Simulation summary

compound & symmetry & method & elastic constant C44 [GPa] & Poisson's ratio (Hill average) & longitudinal speed of sound in a polycrystal [km/s] & transverse speed of sound in a polycrystal [km/s] & elastic Debye temperature [K] \\
\hline
trigonal In$_{2}$Al$_{6}$As$_{7}$Bi & P3m1, no. 156 & PET-OMat-S (machine-learned potential) & 24.35 & 0.287 & 4.591 & 2.510 & 281.6 \\
MnPtCo2 & P4/mmm & SevenNet-l3i5 (machine-learned potential) & 115.2 & 0.253 & 4.625 & 2.659 & 377.6 \\
tetragonal WPt$_{4}$ & I4/m, no. 87 & SevenNet-l3i5 (machine-learned potential) & 101.2 & 0.368 & 4.389 & 2.006 & 269.8 \\
cubic ZrRuFePb & F-43m, no. 216 & optPBE-vdW & 77.09 & 0.299 & 4.869 & 2.607 & 337.2 \\